Computed values

Crystal & Symmetry & Theory & Formation energy [eV/atom] \\
\hline
Lu$_2$LiS$_3$ & #71 & r²SCAN & -2.10 \\
KCu$_4$As$_3$O$_{12}$ & #15 & r²SCAN & -1.21 \\
CsHgBeF6 & C2 & r²SCAN & -2.42 \\
SrPdZn2 & R-3m & r²SCAN & -0.47 \\